Computed values

compound, symmetry, case, method, result
B2 IrAl, Pm-3m, +2.25% isotropic strain within the (110) plane, MACE-MPA-0 (machine-learned potential), E_strain 17.12 meV atom⁻¹; average in-plane stress (σxx + σyy)/2 (tensile > 0) 8.402 GPa
SrMg2In, F-43m, -, vdW-DF3-opt2, lowest optical phonon frequency at Γ (imaginary shown as negative) 107.6 cm-1